Calculated properties

* TiPt3/BAs (110) Schottky junction: r2SCAN meta-GGA interface energy 1.46 J/m²
* YCu2/Si (001) Schottky junction: r2SCAN meta-GGA interface energy -0.59 J/m²
* NbGa3/AlGaN2 (10-10) Schottky junction: r2SCAN meta-GGA interface energy 1.83 J/m²
* Gd/6H-SiC (0001) Schottky junction: r2SCAN meta-GGA interface energy 0.95 J/m²